Computed values

DFT-HSE06 run on Sc₂GeSe in C2/m, no. 12 finished: volume per atom = 20.9 Å^3/atom
DFT (LDA) run on Ti3MoRu2 in P4/mmm, on the lattice of Zr3MoRu2 finished: density of states N(E) averaged over approximately EF ± 0.2 eV = 0.842 states/eV per atom
DFT-PBEsol run on KLi2P in R-3m finished: elastic tensor component C13 = 0.60 GPa, elastic tensor component C33 = 35.88 GPa, elastic tensor component C44 = 6.89 GPa, polycrystalline Poisson's ratio ν (Hill average) = 0.205, polycrystalline longitudinal sound velocity = 5.377 km s⁻¹, shear sound speed (polycrystalline) = 3.275 km s⁻¹
DFT-HSE06 run on B19 IrW in Pmma, no. 51, +1.5% biaxial strain in the (100) plane finished: calculated band gap = 0.00 eV
PBEsol+SOC run on NiCrP in P-62m, no. 189 finished: density of states N(E) averaged over approximately EF ± 0.4 eV = 0.746 states/eV per atom, highest spin moment of any atom = 2.426 Bohr magnetons, highest atom-resolved orbital moment mL in absolute value = 0.017 Bohr magnetons
PET-OMat-S (machine-learned potential) run on NbNiPt in C2/c finished: volume per atom = 14.8 Å^3/atom
DFT-r2SCAN run on MgPt6Sn in P4/mmm finished: volume per atom = 15.7 Å^3/atom
DFT-PBEsol run on Zn₂MgCdTe₄ in I-4, no. 82 finished: compression modulus = 44 GPa
HSEsol+SOC run on MoO₂I₂ in C2/c, no. 15, at 6 GPa finished: calculated band gap = 0.00 eV
DFT-PBEsol run on MgLiRbS₂ in I-4m2, no. 119 finished: mass per unit volume = 2.640 g/cm^3, mean NN distance = 2.668 Å, a = 4.107 Å, unit cell dimension c = 13.48 Å, average Rb-site bond length (20 nearest neighbors) = 3.820 Å
optB88-vdW run on Ni₂Ge₂STe₃ in R3m, no. 160 finished: density of states N(E) averaged over approximately EF ± 0.2 eV = 0.468 states/eV per atom
DFT-r2SCAN run on La₄O₄TeS in Cmmm, no. 65, +0.8% biaxial strain in the (100) plane finished: longest La–X distance (X = first-shell neighbor) = 2.376 Å, strain perpendicular to the (100) plane = -0.463 %
DFT-PBEsol run on ZrHfN₂ in P6₃/mmc, no. 194 (remark: without LO-TO splitting) finished: highest Γ-point phonon frequency = 587 1/cm
DFT-r2SCAN run on SnZrBa₂O₆ in Fm-3m, no. 225, at 3 GPa (remark: without LO-TO splitting) finished: highest Γ-point phonon frequency = 798 1/cm
r2SCAN+rVV10 run on SrSnF6 in R-3m (remark: doubtful) finished: mh* (harmonic average over directions) = 2.661 m₀
DFT-HSE06 run on HgMg5S3Se3 in P3m1 finished: calculated band gap = 2.24 eV